Computed values

LiCu3TiS4 in No. 215 by HLE17 -> hole conductivity effective mass (directional harmonic mean) 1.002 m0
KSnAs in No. 156 by GGA-PBEsol -> Debye characteristic temperature from elastic data 202.2 K
MgAl2SnO6 in No. 146, (0001) plane strained biaxially by +1.5% by HSE -> theoretical band gap 4.91 eV
CsK2InCl6 in R-3 by BLYP -> bulk elastic modulus 12 GPa
Mg2NiAg3 in No. 166 by GGA-PBEsol -> single-crystal elastic constant C33 148.2 GPa, single-crystal elastic constant C44 30.11 GPa, Hill-averaged Poisson ratio 0.337, longitudinal acoustic velocity (polycrystalline average) 4.515 km/s, polycrystalline shear wave velocity 2.238 km/s, Debye characteristic temperature from elastic data 289.6 K
NbV5 in Cmmm by PET-OMat-S (machine-learned potential) -> minimum optical phonon frequency ω_min at the Γ point (imaginary modes negative) 120.5 1/cm
PbCd2Te3 in No. 44 by N12 -> average ε∞ 8.571, n_avg (long-wavelength limit, mean over directions) 2.928
GeTa2C2Sn in No. 119 by DFT-LDA -> formation energy per atom 0.76 eV atom⁻¹
Pt2Al3 in No. 139 by r²SCAN -> theoretical density 10.62 g/cm³, average nearest-neighbor distance ⟨dNN⟩ 2.616 angstrom, cell parameter a 3.302 angstrom, cell parameter along the c axis 13.51 angstrom, ⟨d⟩ from the Pt site to its 14 NNs 2.878 angstrom [measured: Pt2Al3 (phase not stated): density 9.862 g/cm³ (phase stable below 1794 K, X-ray)]
rhombohedral KNbO3 in R3m, +2% biaxial strain in the (11-20) plane by AM05 -> theoretical band gap 2.21 eV
YNbSi in No. 129 by GGA-PBEsol (remark: without LO-TO splitting) -> highest optical phonon frequency at Γ 319 1/cm
Ta4Si2CN in No. 164 by DFT-LDA -> formation energy per atom -0.71 eV atom⁻¹